First-principles data

compound	space group	case	method	remark	isotropic hyperfine coupling constant of ¹⁷⁷Hf [MHz]	axial hyperfine constant b of hafnium-177 with A∥ = a + 2b [MHz]
HfO2	Pca21	F on O's site, charge 0, spin 1/2, on the O site with 3 Hf at a mean 2.10 Å, about C1 symmetry, nucleus: Hf with 7 O at 2.03 to 2.27 Å, 5.77 Å from the atom with the most spin	r²SCAN on HSE06 geometries	hardly checked against measurements for such a metal; this charge is never the stable one; the electron may be partly the host's own; the orbital term is left out, and may be large; the isotropic part lacks core polarization	13.3	0.32